fluorinated monoclinic HfO2(001), with 7.6 bridging F per nm², O atom (bonded to C, and to Hf of the surface; accepting an H bond from O) of intact adsorbed acetylacetone (enol), coverage 0.95 per nm² by PBEsol ΔSCF on r2SCAN+rVV10 geometries (remark: its lab check passed, but had no case like this; one of several forms of this termination; the surface is metastable, as it has a lower form) -> E<sub>B</sub>(O 1s) (adsorbate-free surface E<sub>vac</sub> = 0, calibrated to one experimental line) 538.34 eV, ΔE<sub>B</sub>(O 1s) relative to the substrate line 1.83 eV